Calculated properties

At the r²SCAN level, cubic BiAuZr6 in Pm-3, #200 shows a field gradient Vzz (Zr) of -7.75 ×10²¹ V/m², a field gradient's asymmetry (Zr) of 0.90, a quadrupole coupling size (Zr) of 33.0 MHz, a highest NQR line (Zr) of 8.87 MHz, a field gradient Vzz (Au) of 0.00 ×10²¹ V/m² and a field gradient Vzz (Bi) of 0.00 ×10²¹ V/m².

At the r²SCAN level, monoclinic NbAg7S6 in Pc, #7 shows a field gradient Vzz (Nb) of 1.93 ×10²¹ V/m², a field gradient's asymmetry (Nb) of 0.76, a quadrupole coupling size (Nb) of 14.9 MHz and a highest NQR line (Nb) of 2.37 MHz.

According to r²SCAN, LiBiGe2O6 in C2/c has a field gradient Vzz (Li) of -0.187 ×10²¹ V/m², a field gradient's asymmetry (Li) of 0.28, a quadrupole coupling size (Li) of 0.180 MHz, a highest NQR line (Li) of 0.091 MHz, a field gradient Vzz (Bi) of -9.58 ×10²¹ V/m² and a field gradient's asymmetry (Bi) of 0.93.

According to r²SCAN, monoclinic MnCu3CsSe4 in P21/m, #11 has a field gradient Vzz (Cs) of 2.50 ×10²¹ V/m², a field gradient's asymmetry (Cs) of 0.26, a quadrupole coupling size (Cs) of 0.208 MHz, a highest NQR line (Cs) of 0.044 MHz, a field gradient Vzz (Mn) of -2.20 ×10²¹ V/m² and a field gradient's asymmetry (Mn) of 0.17.

According to r²SCAN, rhombohedral Al6ZnPdSr2 in R-3, #148 has a field gradient Vzz (Sr) of -7.28 ×10²¹ V/m², a field gradient's asymmetry (Sr) of 0.00, a quadrupole coupling size (Sr) of 53.7 MHz, a highest NQR line (Sr) of 8.95 MHz, a field gradient Vzz (Pd) of 0.88 ×10²¹ V/m² and a field gradient's asymmetry (Pd) of 0.00.

At the r2SCAN+rVV10 level, monoclinic MnN4H8Cl2 in C2/m, #12 shows a field gradient Vzz (Mn) of 4.53 ×10²¹ V/m², a field gradient's asymmetry (Mn) of 0.16, a quadrupole coupling size (Mn) of 36.1 MHz, a highest NQR line (Mn) of 10.8 MHz, a field gradient Vzz (N) of -9.50 ×10²¹ V/m² and a field gradient's asymmetry (N) of 0.90.

According to r²SCAN, orthorhombic Pt2RhB in Pmmn, #59 has a field gradient Vzz (Rh) of -3.49 ×10²¹ V/m², a field gradient's asymmetry (Rh) of 0.41, a field gradient Vzz (B) of 0.38 ×10²¹ V/m², a field gradient's asymmetry (B) of 0.82, a quadrupole coupling size (B) of 0.377 MHz and a highest NQR line (B) of 0.208 MHz.

According to r2SCAN+rVV10, Ba2ZnGa in R3m has a field gradient Vzz (Zn) of 7.86 ×10²¹ V/m², a field gradient's asymmetry (Zn) of 0.00, a quadrupole coupling size (Zn) of 23.2 MHz, a highest NQR line (Zn) of 6.95 MHz, a field gradient Vzz (Ga) of -0.29 ×10²¹ V/m² and a field gradient's asymmetry (Ga) of 0.00.

According to r2SCAN+rVV10, RbPbNbSe4 in P21/m has a field gradient Vzz (Nb) of -3.00 ×10²¹ V/m², a field gradient's asymmetry (Nb) of 0.62, a quadrupole coupling size (Nb) of 23.2 MHz and a highest NQR line (Nb) of 3.74 MHz.

At the r²SCAN level, tetragonal SnSrN in P4/nmm, #129 shows a field gradient Vzz (N) of 5.06 ×10²¹ V/m², a field gradient's asymmetry (N) of 0.00, a quadrupole coupling size (N) of 2.50 MHz and a highest NQR line (N) of 1.87 MHz.

According to r2SCAN+rVV10, trigonal Mg2RaAs2 in P-3m1, #164 has a field gradient Vzz (As) of -0.42 ×10²¹ V/m², a field gradient's asymmetry (As) of 0.00, a quadrupole coupling size (As) of 3.14 MHz and a highest NQR line (As) of 1.57 MHz.

According to r²SCAN, tetragonal AgPd2Sc3 in P4/mmm, #123 has a field gradient Vzz (Pd) of -1.05 ×10²¹ V/m², a field gradient's asymmetry (Pd) of 0.00, a quadrupole coupling size (Pd) of 16.8 MHz, a highest NQR line (Pd) of 5.05 MHz, a field gradient Vzz (Ag) of 1.09 ×10²¹ V/m² and a field gradient's asymmetry (Ag) of 0.00.

At the r²SCAN level, orthorhombic BiSc4SbN in Cmcm, #63 shows a field gradient Vzz (Bi) of -4.24 ×10²¹ V/m², a field gradient's asymmetry (Bi) of 0.26, a quadrupole coupling size (Bi) of 43.3 MHz, a highest NQR line (Bi) of 7.18 MHz, a field gradient Vzz (Sb) of -3.10 ×10²¹ V/m² and a field gradient's asymmetry (Sb) of 0.14.

At the r2SCAN+rVV10 level, monoclinic C16H12BrNO3 in P21, #4 shows a field gradient Vzz (N) of -8.49 ×10²¹ V/m², a field gradient's asymmetry (N) of 0.33, a quadrupole coupling size (N) of 4.19 MHz, a highest NQR line (N) of 3.50 MHz, a field gradient Vzz (Br) of 72.7 ×10²¹ V/m² and a field gradient's asymmetry (Br) of 0.11.

According to r²SCAN, Fe3Ni3Pd2 in Pmmm has a field gradient Vzz (Pd) of 0.12 ×10²¹ V/m², a field gradient's asymmetry (Pd) of 0.82, a quadrupole coupling size (Pd) of 1.93 MHz and a highest NQR line (Pd) of 0.525 MHz.

According to r²SCAN, BiPO4 in I41/amd has a field gradient Vzz (Bi) of -16.6 ×10²¹ V/m², a field gradient's asymmetry (Bi) of 0.00, a quadrupole coupling size (Bi) of 169 MHz, a highest NQR line (Bi) of 28.2 MHz, a field gradient Vzz (P) of -1.25 ×10²¹ V/m² and a field gradient's asymmetry (P) of 0.00.

At the r²SCAN level, tetragonal SnSi2As4 in P-42m, #111 shows a field gradient Vzz (Sn) of -2.72 ×10²¹ V/m², a field gradient's asymmetry (Sn) of 0.00, a field gradient Vzz (Si) of 0.33 ×10²¹ V/m², a field gradient's asymmetry (Si) of 0.66, a field gradient Vzz (As) of -9.32 ×10²¹ V/m² and a field gradient's asymmetry (As) of 0.03.

According to r²SCAN, triclinic Y8C3Te2 in P-1, #2 has a field gradient Vzz (Te) of 4.42 ×10²¹ V/m² and a field gradient's asymmetry (Te) of 0.36.

According to r2SCAN+rVV10, triclinic C4H13NO6P2Zn in P-1, #2 has a field gradient Vzz (N) of -0.81 ×10²¹ V/m², a field gradient's asymmetry (N) of 0.60, a quadrupole coupling size (N) of 0.402 MHz, a highest NQR line (N) of 0.362 MHz, a field gradient Vzz (Zn) of -3.57 ×10²¹ V/m² and a field gradient's asymmetry (Zn) of 0.80.

At the r2SCAN+rVV10 level, orthorhombic SrRbCl3 in Pnma, #62 shows a field gradient Vzz (Rb) of -1.88 ×10²¹ V/m², a field gradient's asymmetry (Rb) of 0.50, a quadrupole coupling size (Rb) of 6.06 MHz, a highest NQR line (Rb) of 3.15 MHz, a field gradient Vzz (Sr) of -0.64 ×10²¹ V/m² and a field gradient's asymmetry (Sr) of 0.89.

At the r²SCAN level, SrIn in Cmcm shows a field gradient Vzz (Sr) of 2.07 ×10²¹ V/m², a field gradient's asymmetry (Sr) of 0.13, a quadrupole coupling size (Sr) of 15.3 MHz, a highest NQR line (Sr) of 2.54 MHz, a field gradient Vzz (In) of 10.8 ×10²¹ V/m² and a field gradient's asymmetry (In) of 0.34.

At the r²SCAN level, tetragonal Cu2GdLaO2Se2 in P4mm, #99 shows a field gradient Vzz (La) of 5.21 ×10²¹ V/m², a field gradient's asymmetry (La) of 0.00, a quadrupole coupling size (La) of 26.0 MHz, a highest NQR line (La) of 5.56 MHz, a field gradient Vzz (Gd) of 16.6 ×10²¹ V/m² and a field gradient's asymmetry (Gd) of 0.00.

At the r²SCAN level, orthorhombic AlCu2LaS4 in I222, #23 shows a field gradient Vzz (S) of -3.22 ×10²¹ V/m², a field gradient's asymmetry (S) of 0.67, a quadrupole coupling size (S) of 5.40 MHz and a highest NQR line (S) of 2.90 MHz.

At the r²SCAN level, monoclinic RuCo2Sc8 in C2/m, #12 shows a field gradient Vzz (Co) of -4.56 ×10²¹ V/m², a field gradient's asymmetry (Co) of 1, a quadrupole coupling size (Co) of 46.3 MHz, a highest NQR line (Co) of 8.86 MHz, a field gradient Vzz (Ru) of -5.52 ×10²¹ V/m² and a field gradient's asymmetry (Ru) of 0.69.